Computed values

Y₂B₇C (Pmc2₁, orthorhombic) by r²SCAN → density 4.51 g cm⁻³, formation energy with respect to competing phases 56 meV/atom, energy of cohesion 6.49 eV atom⁻¹, DOS(EF) 0.11 per eV per atom